r2SCAN run on HfZr2Sn (space group P4/mmm) finished: mean Bader charge (Hf) = 0.42 e, mean Bader charge (Zr) = 0.61 e, mean Bader charge (Sn) = -1.65 e
r2SCAN run on Ti5RhPt4 (space group P4/mmm) finished: mean Bader charge (Ti) = 1.41 e, mean Bader charge (Rh) = -1.40 e, mean Bader charge (Pt) = -1.41 e
r2SCAN run on Na3As (space group P63cm) finished: mean Bader charge (Na) = 0.77 e, mean Bader charge (As) = -2.32 e
r²SCAN+U run on SrMn(SeO4)2 (space group R-3) finished: mean Bader charge (Sr) = 1.72 e, mean Bader charge (Mn) = 1.64 e, mean Bader charge (Se) = 2.93 e, mean Bader charge (O) = -1.15 e
r2SCAN run on MoFe14Ga (space group Cmmm) finished: mean Bader charge (Mo) = 0.23 e, mean Bader charge (Fe) = -0.01 e, mean Bader charge (Ga) = -0.14 e
r2SCAN run on Rh2Ge (space group Pnma) finished: mean Bader charge (Rh) = -0.26 e, mean Bader charge (Ge) = 0.52 e
r²SCAN+rVV10 run on K4La3BiS8 (space group R-3m) finished: mean Bader charge (K) = 0.81 e, mean Bader charge (La) = 1.92 e, mean Bader charge (Bi) = 1.38 e, mean Bader charge (S) = -1.30 e
r2SCAN run on Li6MgBr2Cl6 (space group Fm-3m) finished: mean Bader charge (Li) = 0.91 e, mean Bader charge (Mg) = 1.74 e, mean Bader charge (Br) = -0.90 e, mean Bader charge (Cl) = -0.90 e
r²SCAN+rVV10 run on C13H10ClI2N (space group C2/c) finished: mean Bader charge (C) = 0.06 e, mean Bader charge (H) = 0.14 e, mean Bader charge (N) = -1.37 e, mean Bader charge (I) = -0.06 e, mean Bader charge (Cl) = -0.64 e
r²SCAN+rVV10 run on chalcopyrite LiInSe2 finished: mean Bader charge (Li) = 0.88 e, mean Bader charge (In) = 1.16 e, mean Bader charge (Se) = -1.02 e
r²SCAN+rVV10 run on ZnSn2Br6 (space group C2/c) finished: mean Bader charge (Zn) = 1.04 e, mean Bader charge (Sn) = 1.16 e, mean Bader charge (Br) = -0.56 e
r²SCAN+rVV10 run on K2CaZnBi2 (space group Ibam) finished: mean Bader charge (K) = 0.75 e, mean Bader charge (Ca) = 1.32 e, mean Bader charge (Zn) = 0.19 e, mean Bader charge (Bi) = -1.50 e